Simulation summary

GGA-PBEsol run on LiGeNO (Pmmn) finished: Θ_D (elastic) = 740.2 K
GGA-PBEsol run on ordered Ta0.25Nb0.75P2 (P1), +1.2% (001) biaxial strain finished: total energy per atom referenced to zero strain = 4.410 meV atom⁻¹, average in-plane normal stress (+ tensile, − compressive) = 3.842 GPa
TM run on TiNb2TaC4 (P2/m) finished: density of states N(E) averaged over approximately E_F ± 0.2 eV = 0.335 states/eV per atom
r2SCAN+rVV10 run on Ba2TaO4 (I4/mmm), under uniaxial strain of +1.6% in the [001] direction, other dimensions fixed finished: density of states N(E) averaged over approximately E_F ± 0.2 eV = 0.306 states/eV per atom, total energy per atom referenced to zero strain = 2.719 meV atom⁻¹, uniaxial stress (tension positive) = 3.154 GPa
optB88-vdW run on Ba4Rh2AuZn (P-6m2) (remark: doubtful: it includes the strain energy of another functional's geometry) finished: formation enthalpy = -0.4 eV per atom
r2SCAN meta-GGA run on Mg2ZnHg4Te7 (R3m) finished: formation enthalpy = -0.5 eV per atom
HSE06 hybrid DFT run on Y3FeIn5 (P-62m) (remark: not the ground state) finished: magnetic moment = 0.4 Bohr magnetons per atom
MS1 run on ordered Ga0.25Al0.75Sb0.25As0.75 (P3m1) (remark: doubtful: the gap is so narrow that the bands may be inverted) finished: m_e* = 0.09 mₑ